Calculated properties

formula & space group & system & functional & remark & result \\
\hline
CdWN$_{2}$ & No. 194 & - & DFT-LDA & doubtful: it includes the strain energy of another functional's geometry & energy of formation -0.64 eV per atom \\
CaFeCoSi2 & I-4m2 & - & PBEsol+SOC & - & density of states within about 0.4 eV of the Fermi level 0.635 states/eV per atom \\
AuAg$_{4}$Sn & No. 12 & - & DFT-LDA & doubtful: it includes the strain energy of another functional's geometry & energy of formation -0.02 eV per atom \\
ZnIn$_{2}$HfO$_{6}$ & No. 146 & - & r²SCAN & - & lowest optical phonon at the zone centre (negative if imaginary) 108.0 cm⁻¹; mean electronic relative permittivity 4.350; long-wavelength refractive index (mean over directions) 2.086; birefringence (extraordinary less ordinary index) -0.074 \\
NbV$_{2}$Al & No. 139 & - & HSE03 & - & bulk modulus 164 GPa \\
MgZr2Al & P4/mmm & - & r²SCAN & - & density of states within about 0.2 eV of the Fermi level 0.671 states/eV per atom; mean Fermi velocity 3.505 10⁵ m/s; shear modulus (Hill average) 41.73 GPa; Young's modulus (Hill average) 106.8 GPa; elastic constant C11 120.0 GPa; elastic constant C12 79.25 GPa \\
MgLaZnIn$_{2}$ & No. 107 & - & SevenNet-0 (machine-learned potential) & without LO-TO splitting & top optical phonon 267 cm⁻¹ \\
Ga$_{3}$AlNAs$_{3}$ & No. 25 & fixed Ga$_{3}$AlNP$_{3}$ cell & PET-MAD-S 1.6 (machine-learned potential) & without LO-TO splitting & top optical phonon 515 cm⁻¹ \\